Simulation summary

formula  space group  case  theory  remark  result
niobium selenide (NbSe$_2$)  P6$_3$/mmc  point defect Bi$_\text{Nb}$ (site 2 of 2), 1 out of 12  optB86b-vdW  -  electronic DOS in a window of about ±0.4 eV centered on the Fermi energy 0.584 states/eV per atom
Ba-Pd-Zn compound Ba$_6$Pd$_2$Zn  P$\bar{3}$1m  (11$\bar{2}$0) surface plane, 3.9 Å thin film  DFT-HSE06  doubtful: it includes the strain energy of another functional's geometry  surface energy 0.42 J/m2
strontium cobalt silicide (SrCoSi)  P4/nmm  (100) surface plane, 5.8 Å thin film  DFT-PBEsol  -  electronic DOS in a window of about ±0.2 eV centered on the Fermi energy 0.777 states/eV per atom
Y-Ru-Al-Sn compound Y$_3$RuAl$_3$Sn$_2$  P$\bar{6}$2m  -  DFT-PBEsol  without LO-TO splitting  top zone-centre optical mode 348 cm-1